Simulation summary

At the ωB97M-V//ωB97X-D3(BJ) level, the gas-phase ligand exchange Ta(N(CH3)2)5 + Si2H6 → TaH(N(CH3)2)4 + CH3N(CH3)SiH2SiH3 (remark: not checked against measurements) shows an activation enthalpy at 298 K relative to the separated reactants on the singlet surface of 34.4 kJ mol⁻¹.

According to ωB97M-V//ωB97X-D3(BJ), MoOCl3F + HF → MoOCl2F2 + HCl (gas-phase protonolysis) (remark: this method missed its lab check on activation energies) has an activation enthalpy at 298 K relative to the separated reactants on the singlet surface of 21.1 kJ mol⁻¹.

According to CCSD(T)//ωB97X-D3(BJ), gas-phase abstraction from IrCl(CO)3 by CH3 to form Ir(CO)3 and CH3Cl (remark: the same calculation in ωB97M-V missed its lab check on activation energies; strong spin-orbit coupling is left out; its basis overbinds saddles with such heavy atoms, so the barrier is probably too low) has an activation enthalpy at 298 K relative to the separated reactants on the doublet surface of 83.3 kJ mol⁻¹.

At the PW6B95-D3(BJ)//ωB97X-D3(BJ) level, SiCl(CH3)3 + HI → SiClI(CH3)2 + CH4 (gas-phase protonolysis) (remark: the same calculation in ωB97M-V missed its lab check on activation energies) shows an activation enthalpy at 298 K relative to the separated reactants on the singlet surface of 137.4 kJ mol⁻¹.

According to PW6B95-D3(BJ)//ωB97X-D3(BJ), the gas-phase oxidative addition Rh(Me-amd)(CO) + CH4 → RhH(Me-amd)(CH3)(CO) (Me-amd: N,N'-dimethylacetamidinate) (remark: the same calculation in ωB97M-V missed its lab check on activation energies) has an activation enthalpy at 298 K relative to the separated reactants on the singlet surface of -3.0 kJ mol⁻¹.

At the r2SCAN-D4//ωB97X-D3(BJ) level, SiBr(OH)3 + H2O → Si(OH)4 + HBr (gas-phase protonolysis) (remark: the same calculation in ωB97M-V missed its lab check on activation energies) shows an activation enthalpy at 298 K relative to the separated reactants on the singlet surface of 40.0 kJ mol⁻¹.

According to r2SCAN-D4//ωB97X-D3(BJ), the gas-phase ligand exchange MoCl4 + GeH4 → MoHCl3 + GeH3Cl (remark: not checked against measurements) has a Δ‡H at 298 K (triplet PES, referenced to separated reactants) of 101.7 kJ mol⁻¹.

At the r2SCAN-D4//ωB97X-D3(BJ) level, the gas-phase protolysis In(CH3)2F + HF → In(CH3)F2 + CH4 (remark: the same calculation in ωB97M-V missed its lab check on activation energies) shows an activation enthalpy at 298 K relative to the separated reactants on the singlet surface of 10.0 kJ mol⁻¹.

According to PW6B95-D3(BJ)//ωB97X-D3(BJ), the gas-phase oxidative addition Rh(acac)(cod) + CH4 → RhH(acac)(CH3)(cod) (acac: acetylacetonate, cod: 1,5-cyclooctadiene) (remark: the same calculation in ωB97M-V missed its lab check on activation energies) has an activation enthalpy at 298 K relative to the separated reactants on the singlet surface of 167.7 kJ mol⁻¹.

According to PW6B95-D3(BJ)//ωB97X-D3(BJ), the gas-phase abstraction Rh(MeCp)(chd) + NH2 → Rh(cyclo[C(CH2)CHCHCHCH])(chd) + NH3 (chd: 1,3-cyclohexadiene) (remark: the same calculation in ωB97M-V missed its lab check on activation energies) has an activation enthalpy at 298 K relative to the separated reactants on the doublet surface of 11.7 kJ mol⁻¹.

According to PW6B95-D3(BJ)//ωB97X-D3(BJ), the gas-phase protolysis Mo((CH3)3CN)2Cl2 + HCOOH → Mo((CH3)3CN)2(HCOO)Cl + HCl (remark: the same calculation in ωB97M-V missed its lab check on activation energies; the saddle lies below the separated products; a lower saddle may exist) has an activation enthalpy at 298 K relative to the separated reactants on the singlet surface of 23.1 kJ mol⁻¹.

According to r2SCAN-D4//ωB97X-D3(BJ), the gas-phase protolysis Rh(NH2)F5 + NH3 → Rh(NH2)2F4 + HF (remark: the same calculation in ωB97M-V missed its lab check on activation energies; spin-contaminated) has an activation enthalpy at 298 K relative to the separated reactants on the doublet surface of -7.6 kJ mol⁻¹.

According to PW6B95-D3(BJ)//ωB97X-D3(BJ), the gas-phase ligand-exchange reaction GeH(CH2CH3)3 + Zn(C2H5)2 → Ge(CH2CH3)4 + ZnH(C2H5) (remark: not checked against measurements) has an activation enthalpy at 298 K relative to the separated reactants on the singlet surface of 129.3 kJ mol⁻¹.

According to CCSD(T)//ωB97X-D3(BJ), the gas-phase ligand-exchange reaction AlH2(CH3) + SiH4 → AlH3 + SiH3CH3 (remark: not checked against measurements) has an activation enthalpy at 298 K relative to the separated reactants on the singlet surface of 94.2 kJ mol⁻¹.

At the ωB97M-V//ωB97X-D3(BJ) level, the gas-phase ligand exchange NbF5 + GeH4 → NbHF4 + GeH3F (remark: not checked against measurements; the saddle lies below the separated products) shows an activation enthalpy at 298 K relative to the separated reactants on the singlet surface of 99.4 kJ mol⁻¹.

At the r2SCAN-D4//ωB97X-D3(BJ) level, the gas-phase reaction Pt(acac)2 + SiH2Cl2 → PtH(acac) + SiHCl2OC(CH3)(CHC(CH3)(O)) (acac: acetylacetonate) (remark: not checked against measurements; the saddle lies below the separated products) shows an activation enthalpy at 298 K relative to the separated reactants on the singlet surface of 100.1 kJ mol⁻¹.